First-principles data

Compound & Symmetry & System & Method & Unit cell dimension a [Å] & Lattice parameter c [Å] & Mass per unit volume [g/cm^3] & Average nearest-neighbor distance [Å] & Shortest bond length from Zr to its first coordination sphere [Å] & Maximum distance from Zr to its first-shell neighbors [Å] \\
\hline
CuZrSi$_{2}$ & P4/nmm & -2% biaxial strain in the (001) plane & DFT-PBE & 3.636 & 9.271 & 5.717 & 2.527 & 2.725 & 3.075 \\